Computed values

Al3Os2 (I4/mmm), osmium–aluminum divacancy by r2SCAN + transition-state theory with r2SCAN vibrations (remark: this method missed its lab check on diffusion in compounds; a lower path may exist; uses lower magnetic states in which it wasn't relaxed; an unusually small prefactor, for which the harmonic approximation is untested) => log₁₀ of the defect's own diffusivity parallel to c (cm²/s, not multiplied by defect concentration) at 300 °C -35.4
Si(110) surface with each topmost Si atom bonded to one H atom, etch step (*Si)(*SiH)SiF2 + HF(g) + NH3(g) → (*SiH)SiF3 + *SiH + NH3(g) (HF breaking the Si-Si back bond, with NH3 as the proton's relay; once the site has reacted with 1 HF), 1.25 nm² surface cell by HSE06-D3(BJ)//r2SCAN+rVV10 (remark: r2SCAN+rVV10 missed its lab check on barriers) => activation barrier (from an intermediate) 0.13 eV, transition state energy ETS referenced to the free reactants -0.78 eV, reverse activation barrier with respect to the adsorbed final state 1.24 eV, overall activation barrier including desorption (largest uphill energy difference from any state to a later one) 0.27 eV
O on B's site beside Cl on N's site in free-standing monolayer h-BN by HSE (remark: the same atoms are lower as another defect; such sites, shapes and spins missed their lab check) => d_min(O–B) in charge state 0 1.46 Å, q_Bader(O), charge state 0 -0.96 e, d_min(Cl–B) in charge state 0 1.78 Å, q_Bader(Cl), charge state 0 -0.73 e, total spin moment, charge state -1 0.0 μB, d_min(O–B) in charge state -1 1.42 Å
gaseous tris(dimethylamido)aluminium (Al(NMe2)3), N atom (bonded to 2 C and Al; one of 3 alike), isolated, in vacuum by r2SCAN on r2SCAN+rVV10 geometries => ground-state partial charge on N from Bader analysis -1.55 e, net Bader charge of the core-ionized nitrogen atom, core-hole charge included -1.31 e
Si dangling bond backed by two C and one N near the nitrided SiO2/4H-SiC(11-20) interface, 0.7 Å into the 4H-SiC from interface 2 by TASK (remark: one site in one model; the same calculation in HSE06 failed its lab check) => U_eff (q = 0) 1.56 eV
clean Ru(0001) surface, reaction [C8H10N]* + Hf(NMe2)4 → NMe2* + [C8H10N]Hf(NMe2)3* (Hf(NMe2)4 = tetrakis(dimethylamido)hafnium) at a full inhibitor layer of N,N-dimethylaniline (bound by PhNMe2 → C8H10N* + ½ H2; 1.9 per nm²), 1.57 nm² surface unit cell, gas-phase pressure of 10 Pa by transition-state theory on rev-vdW-DF2//r2SCAN+rVV10 (remark: not checked against measurements; a structure isn't fully relaxed; from a constrained structure, not a true saddle; with estimated vibrations) => log10[k(250 °C)/s⁻¹] for the adsorbed precursor state reacting -30.8
hydroxylated β-Ga2O3(010), with 5.8 terminal OH and 5.8 bridging OH per nm², after replacing 8.7 OH per nm² by Br, 1.37 nm² cell by r2SCAN+rVV10 (remark: a rebuilt layer, which a real surface needn't reach) => initial mean Bader charge on lifted surface Ga with 4 bonds to added Br 1.95 e, mean Bader charge after the modification, lifted surface Ga bonded to 4 Br of the added atoms 1.41 e
tetragonal (P42/nmc) HfO2 with Pb on 9.38% of the cation sites and compensating vacancies on 4.69% of the O sites, stress-free, one quasi-random Hf29Pb3O61 cell by r2SCAN+rVV10 (remark: the tetragonal cell is distorted, and is tetragonal only on average) => effective CN of Pb 6.0, mean bond distance of Pb to its bonded neighbours 2.438 Å, effective CN of Hf 6.6, mean bond distance of Hf to its bonded neighbours 2.133 Å, effective CN of O 3.4, mean bond distance of O to its bonded neighbours 2.141 Å
the reaction Mo(CH3C(CH2)(CH3)N)* → Mo* + CH3C(CH2)(CH3)N* on Mo(111) by r2SCAN+rVV10//rev-vdW-DF2 (remark: this method puts whole depositions too far uphill) => energy change of the surface reaction, each species adsorbed on its own 0.24 eV
theta-aluminium oxide, vacancy–vacancy complex (V(O)–V(O)), minimum-energy configuration at every charge state by r²SCAN (remark: the supercell may bias an open shell's anisotropy; not checked against measurements) => P_min (q = -1, EF at VBM), lowest principal value of the elastic dipole tensor Pij (P > 0 for expansion) -6.0 eV, elastic dipole tensor, middle principal component, q = -1, EF at VBM, positive if the defect expands the lattice -1.7 eV, most positive principal value of the elastic dipole tensor for charge state -1, Fermi level pinned at the VBM (positive for an expansive defect) 2.3 eV
the aqueous cleavage of the Si-O bond of Si(OSiH3)(OH)2-OSiH3 (a cluster model of SiO2) by F⁻, 3 further explicit waters, etchant at 1 mol/L, associative path by ωB97M-V/SMD//B3LYP-D4 (remark: this method missed its lab check) => gas-phase electronic contribution to ΔG‡ at 25 °C -106.9 kJ/mol, continuum solvation contribution to the Gibbs energy of activation at 25 °C 91.3 kJ/mol, zero-point energy contribution to the Gibbs free energy of activation at 25 °C 16.2 kJ/mol, finite-temperature enthalpy correction to the Gibbs free energy barrier (without ZPVE) at 25 °C -8.2 kJ/mol, −TΔS contribution to ΔG‡ at 25 °C 73.9 kJ/mol
[RuF(OH)(H2O)4]⁺(aq), octahedral coordination, spin doublet by B3LYP-D4/C-PCM with 12 explicit outer waters => average Ru–F bond length 1.992 Å, Ru–O(H) bond length (avg.) 1.974 Å, average Ru–OH₂ bond length 2.098 Å, hydrogen-bond number NHB (donor: solute, acceptor: outer waters) 9, number of hydrogen bonds accepted from outer-sphere water molecules 4